{"compound": "monoclinic Fe₂Ir", "space_group": "C2/m", "method": "DFT-LDA", "density of electronic states g(E) within roughly 0.2 eV on either side of the Fermi level [states/eV per atom]": 1.135, "spin polarisation of the electronic states near the Fermi level [%]": -5.84, "highest spin magnetic moment among all atomic sites [Bohr magnetons]": 2.517}
{"compound": "tetragonal W₄Mo₅", "space_group": "I4/mmm", "system": "(110) surface plane, t_film = 20.0 Å", "method": "SOGGA", "remark": "doubtful", "density of electronic states g(E) within roughly 0.2 eV on either side of the Fermi level [states/eV per atom]": 0.620}
{"compound": "MnSnSe4", "space_group": "C2/m", "system": "sheet, 1 layer", "method": "v2-sregTM", "density of electronic states g(E) within roughly 0.2 eV on either side of the Fermi level [states/eV per atom]": 0.180, "spin polarisation of the electronic states near the Fermi level [%]": 7.67, "highest spin magnetic moment among all atomic sites [Bohr magnetons]": 3.063}
{"compound": "SrScIn", "system": "slab model of the (100) surface, film thickness ~7 Å, plane indexed on the ordered lattice", "method": "r2SCAN meta-GGA", "density of electronic states g(E) within roughly 0.2 eV on either side of the Fermi level [states/eV per atom]": 0.960}
{"compound": "tetragonal Ru₄Pt₃", "space_group": "I4/mmm", "system": "(110) surface plane, t_film = 7.6 Å", "method": "DFT (PBEsol)", "density of electronic states g(E) within roughly 0.2 eV on either side of the Fermi level [states/eV per atom]": 1.185}
{"compound": "tetragonal Co₃Pd", "space_group": "I4/mmm", "system": "(100) surface plane, t_film = 7.2 Å", "method": "r2SCAN meta-GGA", "density of electronic states g(E) within roughly 0.2 eV on either side of the Fermi level [states/eV per atom]": 0.748, "spin polarisation of the electronic states near the Fermi level [%]": -70.37, "highest spin magnetic moment among all atomic sites [Bohr magnetons]": 2.130}
{"compound": "orthorhombic CaMg₂Ir", "space_group": "Cmcm", "system": "(010) surface plane, t_film = 10.2 Å", "method": "r2SCAN+SOC", "remark": "doubtful", "density of electronic states g(E) within roughly 0.2 eV on either side of the Fermi level [states/eV per atom]": 0.487}
{"compound": "Ag6Cu", "space_group": "R-3", "system": "(11-20) surface, 11.2 Å film", "method": "vdW-DF2", "density of electronic states g(E) within roughly 0.2 eV on either side of the Fermi level [states/eV per atom]": 0.292}